When an Al atom (in AlCl2; bonded to 2 Cl, and to 3 O of the surface) of the adsorbed product of the step O-H* + AlCl3 → O-AlCl2* + HCl on hydroxylated α-Al2O3(0001) termination with 15.3 μ-OH/nm² (θ = 0.73 nm⁻²) is calculated with HSE06 ΔSCF on r²SCAN+rVV10 geometries (remark: its lab check passed, but had no case like this; its calibration, in a metal, may not carry over; the product may have lower forms), the Al 2p3/2 XPS binding energy referred to the vacuum level of the surface before adsorption and calibrated to a single measured peak is 78.61 eV.